Simulation summary

We ran EAM (force field) on TiAlCu3 [R-3m] (R-3m order with 57% unlike pairs) (remark: doubtful: a label or description may not fit the structure that was computed) and found that its energy per atom referenced to the R3m-ordered phase with 57% unlike pairs is 3.204 meV atom⁻¹.